Simulation summary

Within rVV10, Ti$_{2}$ZnN (space group Cmcm, #63) is found to have a density of states within about 0.2 eV of the Fermi energy of 0.592 states/eV per atom.
The (100) surface of Ba2Y2Bi2S (space group I4/mmm) (12.9 Å film) was studied in r2SCAN, where its density of states within about 0.2 eV of the Fermi energy equals 0.865 states/eV per atom.
The (101) surface of TaRh (space group P4/mmm) (13.7 Å film) was studied in PBEsol, where its density of states within about 0.2 eV of the Fermi energy equals 0.662 states/eV per atom.
Within HISS, the (11-20) facet of PdNiAuIn$_{2}$ (space group P3m1, #156) (film 4.4 angstroms in thickness) is found to have a density of states within about 0.2 eV of the Fermi energy of 0.345 states/eV per atom.
The (110) surface of LaIr2Al3 (space group Cmcm) (18.5 Å film) was studied in PBEsol, where its density of states within about 0.2 eV of the Fermi energy equals 0.511 states/eV per atom.
Within OFR2, YCu$_{2}$Si$_{2}$ (space group I4/mmm, #139) is found to have a density of states within about 0.2 eV of the Fermi energy of 0.235 states/eV per atom.
Within LDA, CoPtNi$_{2}$ (space group I-4m2, #119) is found to have a density of states within about 0.2 eV of the Fermi energy of 1.335 states/eV per atom, a mean Fermi speed of 2.527 10⁵ m/s, a degree of spin polarisation around E$_{F}$ of -59.41 % and a maximum site-projected spin moment of 1.744 μB.
The (10-11) facet of Fe$_{2}$CoNi$_{2}$ (space group R-3m, #166) (film 4.3 angstroms in thickness) was studied in r2SCAN+rVV10, where its density of states within about 0.2 eV of the Fermi energy equals 0.625 states/eV per atom, its degree of spin polarisation around E$_{F}$ equals -53.35 % and its maximum site-projected spin moment equals 3.132 μB.
Within r2SCAN, a (100)-oriented slab of Nb$_{2}$In$_{5}$ (~10 Å thick, outermost In replaced by Ga) is found to have a density of states within about 0.2 eV of the Fermi energy of 0.709 states/eV per atom.
Within HSE06, Ba$_{5}$Mg (space group C2/m, #12) is found to have a density of states within about 0.2 eV of the Fermi energy of 1.201 states/eV per atom.
The (11-20) facet of Hf$_{4}$C$_{2}$AsTe (space group P-6m2, #187) (film 8.6 angstroms in thickness) was studied in r2SCAN, where its density of states within about 0.2 eV of the Fermi energy equals 0.437 states/eV per atom.
SrLa$_{2}$ (space group P-3m1, #164) was studied in OFR2, where its density of states within about 0.2 eV of the Fermi energy equals 1.509 states/eV per atom and its mean Fermi speed equals 2.262 10⁵ m/s.